DFT results

- WGe2 [I4/mmm, tetragonal], +1% biaxial strain in the (001) plane: r2SCAN+rVV10 mean atomic volume 15.2 Å³/atom
- Zr3Zn [P-6m2, hexagonal]: PET-OMat-S (machine-learned potential) (remark: without LO-TO splitting) highest-frequency Γ mode without LO–TO splitting 170 cm^-1